Simulation summary

When InGaSeTe (#160) is calculated with HSE12, the computed Eg^dir is 0.500 eV.

We ran LDA on MnOs6Ga (P-6m2) and found that its lowest q = 0 optical phonon frequency ν_opt (minus sign if imaginary) is 59.04 cm-1.

We ran vdW-DF-cx on FePt2Ni (Pmmm) and found that its magnetic moment is 1.0 μB per atom.

When InAl5As3Bi3 (#156) (on the lattice of InAl5As3Sb3) is calculated with r²SCAN, the mean NN distance is 2.545 Å and the mean bond length between the Bi site and its 4 nearest neighbours is 2.660 Å.

We ran LDA on C2Cl4N3P (#63) (at 1.5 GPa) and found that its computed bandgap energy is 3.0 eV.

We ran GLLB-SC on a 2D form of NbSe2Cl2 (+2% uniaxial strain in its plane, at right angles to a shortest lattice vector, other dimensions held) and found that its average electron effective mass is 1.45 m0.

When MgZn3Se4 (Cc) is calculated with r²SCAN, the enthalpy of formation is -1.0 eV/atom.

We ran MACE-MPA-0 (machine-learned potential) on YbFeIn2 (#63) and found that its G_VRH is 26.59 GPa, its E_Hill is 68.56 GPa, its νH is 0.289, its longitudinal sound velocity vl (polycrystalline) is 3.286 km s⁻¹, its aggregate shear-wave velocity VS is 1.790 km s⁻¹ and its θD from the mean sound velocity is 209.2 K.

We ran r2SCAN+D3(BJ)-ATM on SrZnSi2O6 (R-3) (on the lattice of SrZnC2O6) and found that its computed bandgap energy is 4.9 eV.

When RbGaHf2O6 (#123) (+3% biaxial strain in the (110) plane) is calculated with HSE06@PBE, the computed bandgap energy is 3.1 eV.

We ran optPBE-vdW on NiAuPd3Ag (#187) and found that its magnetic moment is 0.2 μB per atom.

When Hf5MoIr4 (#123) is calculated with SevenNet-l3i5 (machine-learned potential) (remark: without LO-TO splitting), the maximum zone-center phonon frequency (no LO-TO splitting) is 178 cm-1.

We ran r2SCAN+rVV10 on Nb3WTe2S2Se4 (#6) and found that its atomic volume is 23 Å³ per atom.

We ran r²SCAN on InGa3Al2N6 (#146) and found that its average electron effective mass is 0.21 m0.

We ran r²SCAN on Cs2TiCl2Br4 (I4/mmm) and found that its atomic volume is 34 Å³ per atom.

We ran HSE on SrLa2SnO6 (R-3) and found that its elastic stiffness constant C33 is 150.6 GPa, its elastic stiffness constant C44 is 40.85 GPa, its νH is 0.278, its longitudinal sound velocity vl (polycrystalline) is 5.203 km s⁻¹, its aggregate shear-wave velocity VS is 2.886 km s⁻¹ and its θD from the mean sound velocity is 382.4 K.

We ran r²SCAN on BaSi7P10 (#1) (+1.6% biaxial strain in the (001) plane, other dimensions held) and found that its average electron effective mass is 0.37 m0.

We ran r2SCAN+D3(BJ) on La2PbI2 (#166) and found that its computed bandgap energy is 0.5 eV.

When CdHgZn3Se5 (#44) (+2% biaxial strain in the (001) plane) is calculated with r²SCAN, the atomic volume is 26 Å³ per atom.

When Cr2TaHfC4 (#10) is calculated with GGA-PBEsol (remark: not the ground state; without LO-TO splitting), the maximum zone-center phonon frequency (no LO-TO splitting) is 703 cm-1.

We ran PET-MAD-S 1.6 (machine-learned potential) on RbLiPtF6 (#162) and found that its largest normal-mode wavenumber at the simulation cell's Brillouin-zone center is 474.5 cm-1 and its relative energy E_rel (reference: P312 ordering) is 621.1 meV/atom.

We ran r²SCAN on Ge3PbC4 (#6) and found that its ρ is 6.461 g/cc, its mean NN distance is 1.864 Å, its lattice constant a is 4.740 Å, its unit-cell parameter b is 2.886 Å, its c-axis lattice parameter is 8.975 Å and its ∠(a, c) of the conventional cell is 97.85 °.

When Ag3CuF8 (#166) is calculated with PBEsol+DMFT, the highest long-lived on-site d-electron moment in the paramagnetic (PM) phase is 0.788 μ_B and the largest equal-time local magnetic moment of any d shell is 0.977 μ_B.

When IrCo2Pd2 (#85) is calculated with r²SCAN, the ρ is 12.98 g/cc, the mean NN distance is 2.570 Å, the lattice constant a is 5.994 Å, the c-axis lattice parameter is 7.447 Å and the mean bond length between the Pd site and its 12 nearest neighbours is 2.717 Å.